{"compound": "Sb₂AsS₂", "space_group": "C2/m", "system": "(110) slab, 14.7 Å film", "method": "PBEsol", "valence band maximum below the vacuum level [eV]": 5.1}
{"compound": "Bi₂InSbTe₆", "space_group": "Pm", "system": "sheet, 2 layers", "method": "PBEsol+D3(BJ)", "remark": "doubtful", "valence band maximum below the vacuum level [eV]": 5.2}
{"compound": "tetragonal WSi₂", "space_group": "I4/mmm", "system": "neutral B interstitial defect, 27-atom cell, from the pure elements", "method": "LDA", "remark": "doubtful: it includes the strain energy of another functional's geometry", "formation energy [eV]": 3.2}
{"compound": "ordered GaTe₀.₂₅Se₀.₇₅", "space_group": "P3m1", "method": "PET-OMat-S+D3(BJ) (machine-learned potential)", "shear modulus (VRH average) [GPa]": 17.35, "polycrystalline Young's modulus (Hill) [GPa]": 43.60, "elastic stiffness c11 [GPa]": 83.92, "elastic stiffness c12 [GPa]": 23.68, "elastic stiffness c13 [GPa]": 9.80, "elastic stiffness c33 [GPa]": 38.43}